| Crystal | Method | Remark | Result |
|---|---|---|---|
| Y diffusion in bulk hcp Ru | GGA-PBEsol | the same calculation in r2SCAN missed its lab check | energy of the substitutional Y above the most stable state of Y there 0.00 eV; energy of the pair of substitutional Y and a vacancy on Ru sites above the most stable state of Y there 2.15 eV |
| grain boundary diffusion of Y along the Σ5 (210)[001] symmetric tilt grain boundary in fcc Rh | RPBE | the same calculation in r2SCAN missed its lab check | energy of the substitutional Y above the most stable state of Y there 0.50 eV; energy of the pair of substitutional Y and a vacancy on Rh sites above the most stable state of Y there 0.00 eV; energy of the Y interstitial or interstitialcy above the most stable state of Y there 1.40 eV |